InAlP2 (P-4m2) doped with carbon to 3.4×10²⁰ cm⁻³ (3.12% of the indium sites), ordered alloy host, neutral periodic dopants, undoped r2SCAN lattice kept, Wyckoff site symmetry m, no SOC; LAK on r2SCAN geometries (remark: not checked against measurements; another form is close in energy, and other methods may prefer it); theoretical centroid of the second-lowest minority-spin impurity band in the band gap, measured from the valence band maximum: 2.18 eV; theoretical minimum of the second-lowest minority-spin dopant-induced band in the gap relative to the valence band maximum: 1.94 eV; theoretical upper edge of the second-lowest minority-spin in-gap impurity band relative to the VBM: 2.36 eV; fractional occupancy of the second-lowest impurity band in the band gap, minority spin: 0.0 %; C share of the second-lowest minority-spin impurity band in the gap: 13 %; contribution from atoms neighbouring the C impurity to the second-lowest-lying minority-spin defect band in the gap: 23 %